First-principles data

## Be3MgS4 (I-42m)
DFT (r2SCAN) results
electron effective mass m*: 0.43 m_e

## SnAg2Te2S (Cmc21)
r2SCAN+rVV10, without spin-orbit coupling, over all directions results
electron effective mass m*: 0.08 m_e

## spinel cadmium aluminate
HSE06 with spin-orbit coupling where it matters, over all directions results
electron effective mass m*: 0.35 m_e

## TiBiNaO4 (Pca21)
r2SCAN+rVV10 results
electron effective mass m*: 1.36 m_e